Simulation summary

TiN [Fm-3m], cleavage on the (311) plane, cut between atomic planes 0.64 Å apart, with N outermost on one side and Ti on the other / r2SCAN (remark: r2SCAN probably overstates the clean faces' magnetism) / unrelaxed E<sub>sep</sub> (opening δ = 0.15 Å) 0.221 J/m^2 / unrelaxed E<sub>sep</sub> (opening δ = 0.3 Å) 0.729 J/m^2 / unrelaxed E<sub>sep</sub> (opening δ = 0.45 Å) 1.366 J/m^2 / unrelaxed E<sub>sep</sub> (opening δ = 0.52 Å) 1.678 J/m^2 / unrelaxed E<sub>sep</sub> (opening δ = 0.6 Å) 2.036 J/m^2 / unrelaxed E<sub>sep</sub> (opening δ = 0.8 Å) 2.889 J/m^2
CH<sub>3</sub>OH/Co(0001) adsorption system / optB88-vdW//rev-vdW-DF2 (remark: the same calculation in rev-vdW-DF2 missed its lab check on binding energies) / harmonic Gibbs free energy of adsorption at 10 Pa and 200 °C 0.55 eV / harmonic Gibbs free energy of adsorption at 10 Pa and 300 °C 0.78 eV / harmonic Gibbs free energy of adsorption at 10 Pa and 400 °C 1.00 eV
low quartz (silicon(IV) oxide), N–Mg complex (NO–MgSi), charge 0, spin 1/2, about C1 symmetry, nucleus: Si with 3 O at 1.59 to 1.62 Å and 1 N at 1.79 Å, 1.79 Å from the atom with the most spin / r²SCAN on HSE06 geometries (remark: the isotropic part lacks core polarization) / ²⁹Si Fermi contact term 34.7 MHz / anisotropic ²⁹Si hyperfine constant b (A∥ = a + 2b) -1.37 MHz
gaseous FeOBr2, name: dibromooxoiron / CCSD(T)//ωB97X-D3(BJ) (remark: not checked against measurements; spin-contaminated) / electron affinity (vertical) 3.52 eV
a-Si:H (10% H, H<sub>12</sub>Si<sub>108</sub> cell), reaction Si-Si + H2O → Si-OH + H-Si of one molecule with one Si-Si bond, representative site, bond length 2.35 Å, first shell of attacked Si: 4 Si, first shell of leaving Si: 4 Si at 98°, 100°, 102° to the bond / r²SCAN+rVV10 (remark: this method missed its lab check on reaction energies; a learned potential made the glass; some cells of the glass have a lower form) / reaction Gibbs energy at 25 °C and 1 bar partial pressure of each gas 1.03 eV / reaction Gibbs energy at 400 °C and 1 bar partial pressure of each gas 1.61 eV / reaction Gibbs energy at 900 °C and 1 bar partial pressure of each gas 2.33 eV
hydroxylated m-ZrO<sub>2</sub>(-111) slab carrying 4.5 bridging OH per nm², reaction C3H9Si* + H2O → C3H10OSi + H* at a full inhibitor layer of (dimethylamino)trimethylsilane (bound by SiMe3(NMe2) + H* → SiC3H9* + C2H7N; 3.0 per nm²), 1.33 nm² supercell, gas pressure 10 Pa / transition-state theory on rev-vdW-DF2//r²SCAN+rVV10 (remark: r2SCAN+rVV10 missed its lab check on layers' densities and losses; a lower path may exist; with estimated vibrations) / log10(k/s⁻¹) from the adsorbed state at 250 °C 1.0
gaseous Mo(C4H6), name: (butadiene)molybdenum / ωB97M-V without VV10//ωB97X-D3(BJ) (remark: not checked against measurements; a ground state's spin is unsure) / orientationally averaged static electronic polarizability 14.0 Å^3
β-gallium sesquioxide [C2/m], Co replacing Ga (CoGa), charge -1, spin 3/2, on the Ga site with 6 O at a mean 2.00 Å, about Cs symmetry, nucleus: O with 2 Ga at 1.80 to 1.89 Å and 1 Co at 2.05 Å, 2.05 Å from the atom with the most spin, mean of 2 alike / DD-PBE0 on HSE06 geometries / isotropic part of the ¹⁷O hyperfine tensor -14.3 MHz / electron–nuclear dipolar coupling constant T for ¹⁷O (A∥ = A<sub>iso</sub> + 2T) -2.62 MHz / spin density integrated over the atom's Voronoi cell 0.042 electrons
gaseous TiF2(OH)⁻, singlet, anion of: difluoro(hydroxo)titanium / ωB97X-D3(BJ) / distance between the central Ti atom and a coordinating F atom 1.855 angstrom / Ti–O distance 1.899 angstrom / F–Ti–F angle 122 degrees / ∠F–Ti–O 119 degrees
RuTi [Pm-3m], Al replacing Ru (AlRu), element-rich limits at μ<sub>i</sub> = μ<sub>i</sub>(pure element) or where a vacancy formation energy reaches zero, other compounds neglected / PBEsol on r²SCAN geometries (remark: not checked against measurements) / E<sub>sol</sub>(Al), Ru-rich, μ_Al = E<sub>bulk</sub>(Al) 0.92 eV / E<sub>sol</sub>(Al), Ti-rich, μ_Al = E<sub>bulk</sub>(Al) -0.59 eV
O vacancy binding two H atoms in amorphous In-Ga-Zn-O (In:Ga:Zn = 2:1:1), site mean, E<sub>F</sub> set to the CBM, μ values = ½E(O<sub>2</sub>) and ½E(H<sub>2</sub>) / r2SCAN (remark: a learned potential made the glass; not checked against measurements) / formation energy in charge state +2 2.48 eV / formation energy in charge state 0 4.10 eV
free pair of neutral bromine and indium atoms, lowest electronic state found, head-on collision, vs. center-of-mass energy / scalar-relativistic r²SCAN (remark: not checked against measurements) / distance of closest approach at 1000 eV 0.667 angstrom / distance of closest approach at 3000 eV 0.4717 angstrom
electron-induced fragmentation of gas-phase GaCl into Cl⁺, a neutral gallium atom and 2 outgoing electrons / ωB97M-V//ωB97X-D3(BJ) (remark: not checked against measurements) / thermochemical reaction threshold ΔE(0 K) 17.74 eV
added Cu atom in a-HfAl<sub>2</sub>O<sub>5</sub>, energetically preferred site of each cell, arithmetic mean over cells / r²SCAN+rVV10 on r²SCAN geometries (remark: not checked against measurements; a learned potential made the glass) / ε(+/2+) − E<sub>v</sub> 1.46 eV
the reaction CH3NH2* → CH3* + NH2* on Si-terminated ZrSi2(021) (axes c < a < b) / harmonic transition-state theory on rev-vdW-DF2 (remark: this method missed its lab check on barriers) / decadic logarithm of the forward rate coefficient in s⁻¹ at 200 °C 0.1 / decadic logarithm of the forward rate coefficient in s⁻¹ at 300 °C 2.6 / decadic logarithm of the forward rate coefficient in s⁻¹ at 400 °C 4.4 / log10 of the reverse rate constant in s⁻¹ at 300 °C, per site at unit coverages -13.9 / log10 of the reaction probability per incident gas molecule at 300 °C -5.4
gas-phase abstraction Si(CH3)3(N(CH3)2) + H → Si(CH2)(CH3)2(N(CH3)2) + H2 / ωB97X-D3(BJ) / r(C–H) of the reacting bond in the first reactant 1.10 angstrom / Mayer bond order in reactant 1 of the C–H bond involved in the reaction 0.92 / Hirshfeld charge q(C) at the first reactant's reaction site -0.24 e